Simulation summary

an As dangling bond (backed by one Al, one Ga and one In) near the interface of Al2O3 on As-terminated In0.5Ga0.5As(001), 1.0 Å into the In0.5Ga0.5As from interface 2, the lower As-terminated (001) face of In0.5Ga0.5As against Al2O3, total charge 0, reaction: As• + H2O → As-OH + H
functional: r2SCAN
remark: one path at one site in one model; a route with other bond changes is lower; the released atom ends up bonded, not free; an end point may not be fully relaxed; the climb out of an intermediate well exceeds this barrier; more than one step, with one saddle converged; HSE06 and r2SCAN have different tops; not checked against measurements
reverse barrier: 0.76 eV

(0001)-oriented SiO2 in the α-quartz phase with an uncovered, siloxane-bridged surface, reaction AlMe3 → AlMe2* + Me* (dissociative adsorption), 1.44 nm² surface cell
functional: HSE06-D3(BJ)//r2SCAN+rVV10 with a ωB97M-V cluster correction
remark: r2SCAN+rVV10 missed its lab check on barriers; another bond may react more easily; may be largely strain
reverse barrier: 0.04 eV

bare Ge(100), with buckled dimers (p(2×2)), reaction Ti(NMe2)4 → Ti(NMe2)3* + NMe2* (dissociative adsorption), surface cell area 1.28 nm²
functional: HSE06-D3(BJ)//r2SCAN+rVV10
remark: r2SCAN+rVV10 missed its lab check on barriers; a higher saddle may lie on the way; the saddle covers only a later part of the step; the saddle covers only part of the step
reverse barrier: 0.54 eV

clean (10-10) surface of InN, reaction Mg(C5H5)2(g) → MgC5H5* + C5H5* (dissociative adsorption; MgC5H5 goes to the N atom and C5H5 to the In atom) at two bonded surface atoms (bare In and bare N), surface cell area 1.61 nm²
functional: HSE06-D3(BJ)//r2SCAN+rVV10
remark: r2SCAN+rVV10 missed its lab check on barriers; a higher saddle may lie on the way; the saddle covers only a later part of the step; the saddle covers only part of the step; the saddle may be that of another motion
reverse barrier (from an intermediate): 0.12 eV

oxygen monovacancy in the near-interface region of HfO2/SiO2 on (001) Si0.5Ge0.5 under Si-matched in-plane strain, 0.3 Å into the Si0.5Ge0.5 from interface 1, the upper (001) face of Si0.5Ge0.5 against SiO2, total charge +1, reaction: Si-H-Si → Si-Si + H on a nearby anion
functional: r2SCAN
remark: one path at one site in one model; the products have a lower arrangement; not checked against measurements
reverse barrier: 1.32 eV
reaction energy (final less initial state): 0.89 eV

hydroxylated anatase TiO2(001) with 4.7 terminal OH/nm², reaction O-H* + SiH3(NiPr2) → O-SiH3* + HNiPr2 (first ligand exchange), surface cell area 1.28 nm²
functional: r2SCAN+rVV10
remark: this method missed its lab check on barriers; a barrierless path may exist; a higher saddle may lie on the way; the saddle covers only a later part of the step; the saddle covers only part of the step
reverse barrier (from the adsorbed products): 0.30 eV

a-Si3N4 surface at coverages of 4.3 nm⁻² for NH2 and 4.3 nm⁻² for NH, etch step (*N)3Si(NH2) + HCl(g) → (*N)3SiCl + NH3(g) (HCl replacing NH2), at the Si atom initially coordinated to four N atoms at 1.72, 1.75, 1.77 and 1.77 Å, breaking the 1.72 Å bond, 1.16 nm² supercell
functional: RPBE//r2SCAN+rVV10
remark: r2SCAN+rVV10 missed its lab check on barriers; a higher saddle may lie on the way; its edge-sharing tetrahedra may be unusually reactive; one patch of a glass that a learned potential made; one site of one small amorphous model; the saddle covers only a later part of the step; the saddle covers only part of the step; the surface is metastable, as it has a lower form
reverse barrier (from the adsorbed products): 1.71 eV

(2×1)-reconstructed Si(100) surface with each dimer atom capped by a single Br, etch step (*Si)2(*SiBr)SiBr + H2O(g) → (*Si)2(*SiBr)Si(OH) + HBr(g) (H2O replacing Br), 1.18 nm² supercell
functional: r2SCAN+rVV10
remark: this method missed its lab check on barriers; a higher saddle may lie on the way; the saddle covers only a later part of the step; the saddle covers only part of the step; the saddle may be that of another motion
reverse barrier (from the adsorbed products): 0.69 eV

regular Si-Si bond site near the interface in model 2 of the SiO2/Si(001) stack, 1.9 Å into the Si from interface 1, total charge 0, reaction: Si-Si + NH3 → Si-NH2 + H-Si
functional: HSE06
remark: one path at one site in one model; an end point may not be fully relaxed; more than one step, with one saddle converged; not checked against measurements
reverse barrier: 2.00 eV

pristine amorphous Al2O3 surface, ligand transfer O* + COCl2 → O-COCl* + Cl*, which hands Cl to a top Al atom (originally bonded to 3 O), surface unit cell of 1.11 nm²
functional: HSE06-D3(BJ)//r2SCAN+rVV10
remark: not checked against measurements; a higher saddle may lie on the way; one patch of a glass that a learned potential made; the ligand ends on another atom; the saddle covers only a later part of the step; the saddle covers only part of the step
reverse barrier: 1.17 eV

O vacancy near the interface of SiO2 on both polar faces of 4H-SiC, 2.6 Å into the amorphous SiO2 from interface 2, the C face, (000-1), of 4H-SiC against SiO2, total charge 0, reaction: Si-Si + H2O → Si-OH + H-Si
functional: RPBE
remark: one path at one site in one model; the top is that of the reactants' approach, before the bond breaks; the bond breaks after this top; not checked against measurements
reverse barrier: 2.48 eV

Si dangling bond back-bonded to three O atoms near the interface of SiO2 on Si0.75Ge0.25(001) strained to Si, 3.6 Å into the amorphous SiO2 from interface 2, total charge 0, reaction: Si• + NH3 → Si-NH2 + H
functional: RPBE
remark: one path at one site in one model; the bonds that change differ from those named; an end point may not be fully relaxed; the products have a lower arrangement; not checked against measurements
reverse barrier: 0.02 eV

GaN(10-10) with all outermost Ga and N atoms singly capped by F and H respectively, etch step *GaF + *NH + HF(g) + HF(g) → *GaF-F + *NH-H + HF(g) (HF splitting its H-F bond over GaF and NH, with a second HF as the proton's relay), 0.99 nm² supercell
functional: HSE06-D3(BJ)//r2SCAN+rVV10
remark: not checked against measurements; a higher saddle may lie on the way; a lower path may exist; the saddle covers only a later part of the step; the saddle covers only part of the step
reverse barrier (from the adsorbed products): 0.26 eV

H:Si0.5Ge0.5(100)-2×1 (two H per dimer, one on each atom), reaction Si-H* + SiH2(NEt2)2 → Si-SiH2(NEt2)* + HNEt2 (ligand exchange on a hydrogen-ended surface), surface cell area 1.22 nm²
functional: HSE06-D3(BJ)//r2SCAN+rVV10
remark: not checked against measurements; a higher saddle may lie on the way; a lower path may exist; one random arrangement of the alloy; the by-product is still bonded; the saddle covers only part of the step
reverse barrier (from the adsorbed products): 0.37 eV

clean Ge(001)-2×1, reaction GeH4(g) → GeH3* + H* (dissociative adsorption; GeH3 goes to the B atom and H to the Ge atom) at the two atoms of one dimer (bare Ge and bare B), 2.56 nm² cell
functional: r2SCAN+rVV10
remark: this method missed its lab check on barriers; a barrierless path may exist; one fragment hasn't reached its own site; other bonds change too; the saddle may be that of another motion
reverse barrier: 0.94 eV

Si DB backed by three Si atoms near the Si(001)/Al2O3 interface, 0.5 Å into the Si from interface 2, the lower (001) face of Si against Al2O3, total charge 0, reaction: Si• + NH3 → Si-NH2 + H
functional: HSE06
remark: one path at one site in one model; the bonds that change differ from those named; the end is hardly a minimum; the products have a lower arrangement; not checked against measurements
reverse barrier: 0.00 eV